When polar orthorhombic (Pca21) ZrO2 with Ga on 3.12% of the cation sites and V on 3.12% of the cation sites (stress-free, one quasi-random Zr30GaVO64 cell, single domain, axis 1 the long one and 3 along the polarization as counted from fluorite) is calculated with r²SCAN (remark: not checked against measurements), the elastic constant C<sub>44</sub> is 75 GPa, the elastic constant C<sub>55</sub> is 62 GPa and the elastic constant C<sub>66</sub> is 98 GPa.
When polar orthorhombic (Pca21) ZrO2 with Al on 6.25% of the cation sites and compensating vacancies on 1.56% of the O sites, with the dopants filling adjacent cation planes in turn, normal to the polar phase's c axis (stress-free, Zr30Al2O63 cell, single domain, axis 1 the long one and 3 along the polarization as counted from fluorite) is calculated with HSE06 (remark: not checked against measurements), the elastic constant C<sub>44</sub> is 76 GPa, the elastic constant C<sub>55</sub> is 58 GPa and the elastic constant C<sub>66</sub> is 104 GPa.